Calculated properties

Compound  Symmetry  Functional  Remark  Result
CrPt$_{6}$Cu  Fm$\bar{3}$m  PET-OMat-S (machine-learned potential)  -  bulk elastic modulus 211 GPa
V3Rh  Pm-3n  DFT-HSE06  doubtful: it includes the strain energy of another functional's geometry  formation energy per atom -0.45 eV/atom
Nb$_{2}$CrMn$_{3}$Co$_{6}$  C2/m  DFT (LDA)  -  magnetization M 1.49 μB per atom
YTlSeTe  P$\bar{6}$m2  PET-OMat-S (machine-learned potential)  -  G$_{H}$ 19.08 GPa; aggregate Young's modulus Y (VRH) 48.20 GPa; second-order elastic constant C$_{11}$ 59.05 GPa; second-order elastic constant C$_{12}$ 21.19 GPa; second-order elastic constant C$_{13}$ 20.28 GPa; second-order elastic constant C$_{33}$ 63.59 GPa